When interstitial C at the (211) twin boundary in θ-CuAl2 (1.36 solute atoms per nm²) is calculated with r2SCAN (remark: may include another fault beside the boundary), the shortest C-Al distance is 2.07 Å and the expansion normal to the boundary, relative to the clean one is 0.02 Å.